{"compound": "gas-phase complex formed between PtF6 and (CH3)3CNH2 before protolysis releases HF and leaves Pt((CH3)3CNH)F5", "system": "triplet state", "method": "PW6B95-D3(BJ)//ωB97X-D3(BJ)", "remark": "not checked against measurements; strong spin-orbit coupling is left out", "H − H(separated reactants) at 298 K [kJ mol⁻¹]": -234.6}
{"compound": "association complex formed by WBr5 and Al(CH3)3 in the gas phase before they exchange ligands to yield W(CH3)Br4 and Al(CH3)2Br", "system": "total electron spin 1/2", "method": "PW6B95-D3(BJ)//ωB97X-D3(BJ)", "remark": "not checked against measurements; strong spin-orbit coupling is left out", "H − H(separated reactants) at 298 K [kJ mol⁻¹]": -38.1}
{"compound": "reactant complex of the gas-phase abstraction MoO2(acac)2 + OH → MoO2(CH3C(O)CHC(CH2)O)(acac) + H2O", "system": "doublet; acac: acetylacetonate", "method": "ωB97M-V//ωB97X-D3(BJ)", "remark": "not checked against measurements", "H − H(separated reactants) at 298 K [kJ mol⁻¹]": -35.5}
{"compound": "the product complex of the gas-phase ligand exchange GaHF2 + AlH3 → GaH2F + AlH2F", "system": "singlet", "method": "r2SCAN-D4//ωB97X-D3(BJ)", "remark": "not checked against measurements", "H − H(separated reactants) at 298 K [kJ mol⁻¹]": -292.8}
{"compound": "intermediate complex in the ligand exchange NbHCl4 + BH3 → NbH2Cl3 + BH2Cl in the gas phase", "system": "singlet state, after bond formation but before bond cleavage", "method": "PW6B95-D3(BJ)//ωB97X-D3(BJ)", "remark": "not checked against measurements", "H − H(separated reactants) at 298 K [kJ mol⁻¹]": -85.4}
{"compound": "RC for the gas-phase protolysis MoO2Br2 + CH3C(O)OH → MoO2(CH3C(O)O)Br + HBr", "system": "in the singlet electronic state", "method": "ωB97M-V//ωB97X-D3(BJ)", "remark": "not checked against measurements", "H − H(separated reactants) at 298 K [kJ mol⁻¹]": -42.5}
{"compound": "reactant-complex minimum on the gas-phase potential energy surface for the oxidative addition RhCl(CO) + HBr → RhHBrCl(CO)", "system": "triplet state", "method": "PW6B95-D3(BJ)//ωB97X-D3(BJ)", "remark": "not checked against measurements", "H − H(separated reactants) at 298 K [kJ mol⁻¹]": -46.1}
{"compound": "reactant complex of the gas-phase abstraction Ti(N(CH3)2)2Cl2 + O → Ti(CH3NCH2)(N(CH3)2)Cl2 + OH", "system": "triplet state", "method": "PW6B95-D3(BJ)//ωB97X-D3(BJ)", "remark": "not checked against measurements", "H − H(separated reactants) at 298 K [kJ mol⁻¹]": -302.1}